DFT results

Crystal & Case & Theory & Remark & Result \\
\hline
amorphous SiO2 film surface with an areal OH density of 4.1/nm² & reaction O-H* + Ru(EtCp)(NC4H4) → O-Ru(EtCp)* + pyrrole (Ru(EtCp)(NC4H4) = (ethylcyclopentadienyl)(pyrrolyl)ruthenium) at a full inhibitor layer of acetic acid (bound by AcOH + OH* → C2H3O2* + H2O; 3.4 per nm²), less one molecule per cell,, A = 1.45 nm² per cell & r2SCAN+rVV10 & not checked against measurements; one patch of a glass that a learned potential made; the slab has a lower form & E_TS relative to the separated reactants 0.33 eV; E_a from the adsorbed state 1.35 eV; E_TS(inhibited) − E_TS(uninhibited), each at its best site 0.79 eV; energy of the adsorbed products relative to the separated reactants 0.13 eV; ΔE, separated reactants → separated products 0.74 eV \\
hydrogen substituting for oxygen (H_O) in amorphous InGaZnO4 generated with a cooling rate of 3 K/ps & mean across sites & hybrid DFT (HSE06) & a learned potential made the glass; not checked against measurements; leaves out levels buried in the valence band, so may be too shallow; some of its traps are shallow in r2SCAN, and may ionise in a larger cell & position of the filled Kohn-Sham defect state relative to the CBM, q = -1 -1.04 eV \\
amorphous HfO2 film surface with an areal OH density of 6.7/nm² & reaction O-H* + HfCp(NMe2)3 → O-Hf(C5H5)(NMe2)2* + HNMe2 (HfCp(NMe2)3 = (cyclopentadienyl)tris(dimethylamido)hafnium) at a full inhibitor layer of aniline (bound by aniline + OH* → C6H6N* + H2O; 4.2 per nm²), A = 1.19 nm² per cell & ωB97M-V//r2SCAN+rVV10 & not checked against measurements; a surface atom is drawn up, over an unknown barrier; an unconfirmed saddle; one patch of a glass that a learned potential made & E_TS relative to the separated reactants 1.53 eV; E_a from the adsorbed state 2.37 eV; E_TS(inhibited) − E_TS(uninhibited), each at its best site 3.33 eV \\